Within PBEsol, a (100)-oriented HfAu5 surface [C2/m] (13.2 Å thick layer) is found to have a near-Fermi-level density of states (DOS, window half-width ≈ 0.2 eV) of 0.478 states/eV per atom.
Within MACE-MPA-0 (machine-learned potential), a (110)-oriented ordered Ba0.5Sr0.5Te surface [P4/mmm] (6.8 Å thick layer) is found to have a specific surface energy of 0.24 J/m2.
a (100)-oriented CaNiSiGe2 surface [I4mm] (6.3 Å thick layer) was studied in LDA (remark: doubtful), where its near-Fermi-level density of states (DOS, window half-width ≈ 0.2 eV) equals 0.513 states/eV per atom.
Within r2SCAN+D3(BJ), a neutral selenium vacancy (VSe) (site 7 of 7) in HfSn4S3Se7 [P3m1] (simulation box of 45 atoms) is found to have a mean outward relaxation of the nearest neighbours around the defect of 0.062 Å and a maximum change in position of a host atom of 0.577 Å.
Within PBEsol, a (001)-oriented YFeF6 surface [Fm-3m] (8.2 Å thick layer) is found to have a maximum local spin moment of 3.885 Bohr magnetons.
Within PBEsol, the (100) surface of SrScIn [P4/nmm] (12.3 Å film) is found to have a near-Fermi-level density of states (DOS, window half-width ≈ 0.2 eV) of 0.968 states/eV per atom.
Experiment gives NpSb2 (Cmce) an ordered moment of 1.9 μB (LaSb2 type, for Np). Within LDA, NpSb2 [Cmce] is found to have a near-Fermi-level density of states (DOS, window half-width ≈ 0.4 eV) of 2.413 states/eV per atom, a spin polarisation of the electronic states near the Fermi level of 85.45 % and a maximum local spin moment of 3.488 Bohr magnetons.
a (11-20)-oriented La6RhCo2 surface [P-31m] (10.4 Å thick layer) was studied in PBEsol, where its workfunction equals 2.65 eV.
The (010) surface of Rb3Li2I5 [Immm] (9.1 Å film) was studied in HSE06, where its nearest-neighbor distance averaged over all atoms equals 3.177 Å, its slab thickness d between the centres of the outermost atoms equals 6.736 Å and its smallest interatomic separation equals 2.731 Å.
Within r2SCAN, Fe6CoNi [P4/mmm] is found to have a mean atomic volume of 11.5 Å^3/atom.
a (10-10)-oriented Mg4Au3As surface [R-3m] (6.7 Å thick layer) was studied in PBEsol, where its nearest-neighbor distance averaged over all atoms equals 2.720 Å, its slab thickness d between the centres of the outermost atoms equals 5.667 Å and its smallest interatomic separation equals 2.652 Å.
Within HSE06, Re substituting for Ti in rock-salt TiC [Fm-3m] (1 in 16) (remark: doubtful) is found to have a substitution energy of 2.45 eV.
Zr7TaHg8 [Fmmm] (close pair) was studied in r2SCAN+rVV10 (remark: doubtful: it includes the strain energy of another functional's geometry), where its E_int of the pair (< 0 for attraction) equals -0.050 eV.
Within HSE06, tin substituting for gallium (SnGa) (site 1 of 3) in La2Pt3InGa4 [C222] (1-in-12 replacement) is found to have a near-Fermi-level density of states (DOS, window half-width ≈ 0.4 eV) of 0.424 states/eV per atom.
Within vdW-DF2, Ti2NbGe6 [C222] is found to have a theoretical electronic band gap of 0.00 eV.
Within PBEsol, the (001) surface of VCr2 [I4/mmm] (12.9 Å film) is found to have a workfunction of 3.79 eV.
a (100)-oriented UCuSb2 surface [P4/nmm] (8.6 Å thick layer) was studied in r2SCAN, where its near-Fermi-level density of states (DOS, window half-width ≈ 0.2 eV) equals 0.647 states/eV per atom, its spin polarisation of the electronic states near the Fermi level equals 45.70 % and its maximum local spin moment equals 2.602 Bohr magnetons.
Within r2SCAN, Au4CuInSn6 [P1] is found to have a lattice parameter a of 4.330 Å, a length of lattice vector b of 5.558 Å and a cell parameter along the c axis of 11.88 Å.
Nickel substituting for copper (Ni_Cu) in quadruple perovskite NaCu3V4O12 (1-in-6 replacement) was studied in PBEsol (remark: doubtful), where its substitution energy equals 0.10 eV.
A neutral tantalum vacancy (VTa) in Ta2Mo2C3 [P-1] (28-site supercell, all Δμ = 0 relative to the elemental phases) was studied in PBEsol, where its energy of formation equals 3.82 eV.
InAlTe3 [Cc] was studied in TASK (remark: doubtful), where its harmonic average of the effective mass of holes over crystal directions equals 1.099 m_e.
Within PBEsol, a (001)-oriented Mg2NF surface [I41/amd] (10.0 Å thick layer) is found to have a theoretical electronic band gap of 1.85 eV.
Within PBEsol, ZrSiGe [Pm] is found to have a theoretical electronic band gap of 0.00 eV.
Within r2SCAN+rVV10+SOC, neutral selenium on the sulfur site (SeS) (next to 3 Ta) in HfTaS2Se2 [P3m1] (simulation box of 24 atoms) is found to have a near-Fermi-level density of states (DOS, window half-width ≈ 0.4 eV) of 0.333 states/eV per atom.
Within PBEsol, Ca3LaGe2 [Pmc21] is found to have a near-Fermi-level density of states (DOS, window half-width ≈ 0.4 eV) of 0.741 states/eV per atom, a shear modulus (VRH average) of 20.71 GPa, an E_VRH of 53.23 GPa, a Poisson's ratio (Voigt–Reuss–Hill average) of 0.285, a v_L (polycrystal) of 4.114 km s⁻¹ and a S-wave velocity of the polycrystalline material of 2.256 km s⁻¹.
Within HSE06, the (110) surface of Nb3In [P4/mmm] (4.8 Å film) is found to have a workfunction of 4.60 eV.
Ru substituting for In in InGaS3 [P61] (1 in 6) was studied in MACE-MPA-0 (machine-learned potential), where its substitution energy equals 1.78 eV.
Within r2SCAN, copper substituting for magnesium (CuMg) (14-fold site) in Mg5PdAl [P4/mmm] (1-in-20 replacement) is found to have a lattice parameter a of 4.513 Å, a cell parameter along the c axis of 6.837 Å, a ⟨d⟩ from the doped site to its 14 NNs of 3.051 Å and a relative change in volume per atom of -2.239 %.
Chromium substituting for aluminum (CrAl) in Ti4AlN3 MAX phase (x_Cr = 12.5%) was studied in vdW-DF-cx (remark: doubtful: the moment doesn't fit the electron count, so bands are partly filled on this k-mesh), where its net spin magnetization integrated over the cell equals 3.202 Bohr magnetons and its maximum local spin moment equals 2.994 Bohr magnetons.
a (11-20)-oriented ScSe surface [P-6m2] (12.6 Å thick layer) was studied in r2SCAN, where its near-Fermi-level density of states (DOS, window half-width ≈ 0.2 eV) equals 0.758 states/eV per atom.
Within rMS-RPBEl, a neutral strontium vacancy (VSr) in ordered Ba0.5Sr0.5Au2 [P6/mmm] (24-site supercell, all Δμ = 0 relative to the elemental phases) (remark: doubtful: it includes the strain energy of another functional's geometry) is found to have an energy of formation of 3.18 eV.
Ta2WMoP4 [P-6m2] was studied in SevenNet-0 (machine-learned potential) (remark: without LO-TO splitting), where its ω_max(Γ) equals 359 1/cm.